Calculated properties

* U3ReO12 (Im-3m): r²SCAN (remark: doubtful: the cell and its end members may not have kept one structure) energy of mixing from UO3 and ReO3 in the Pm-3m structure 69.80 meV/atom